Simulation summary

Calculations on a free-standing (-111) slab of monoclinic (P21/c) Hf0.5Zr0.5O2 with 8 cation layers (Hf and Zr in alternate planes, in-plane lattice relaxed, with areas as cut, bare) with r2SCAN+rVV10 (remark: not checked against measurements) yield a lower principal in-plane strain from the bulk's lattice (positive if tensile) of -0.93 %, a higher principal in-plane strain from the bulk's lattice (positive if tensile) of -0.23 % and an energy gained by relaxing the in-plane lattice of 3.3 meV per cation.

Calculations on an isolated slab with 8 metal-atom layers built from bulk ferroelectric Pca21 ZrO2 in the (110) orientation (polar axis c, in-plane lattice relaxed, with areas as cut, bare) with r2SCAN+rVV10 (remark: not checked against measurements) yield a lower principal in-plane strain from the bulk's lattice (positive if tensile) of -0.63 %, a higher principal in-plane strain from the bulk's lattice (positive if tensile) of 1.15 % and an energy gained by relaxing the in-plane lattice of 4.8 meV per cation.